DFT results

Task: estimate the AM05 result for Na3WO3F3 (R3) (+2.4% strain applied along the [0001] axis).
Answer: strain energy E_s 1.209 meV per atom and σ (uniaxial, tension positive) 1.184 GPa

Q: What does GGA-PBEsol give for SrCdBiF (P4/nmm) (uniaxial ε_[110] = +2%, ε_⊥ = 0)?
A: The strain energy E_s is 2.006 meV per atom and the σ (uniaxial, tension positive) is 1.310 GPa.